Simulation summary

clean (100) facet of the cubic polymorph of TaN (distorted structure), F atom (bonded to Ta of the surface; one of 2 alike) of reacted octafluorocyclobutane (split into C4F6 (on Ta) and 2 × F (on Ta)), surface coverage 0.65 nm⁻² | r²SCAN+rVV10 (remark: the thin slab distorts; the surface is metastable, as it has a lower form; other products may be lower) | adsorbate–surface F–Ta bond length: 1.92 Å | vertical distance above the highest heavy atom of the adsorbate-free surface: 1.4 Å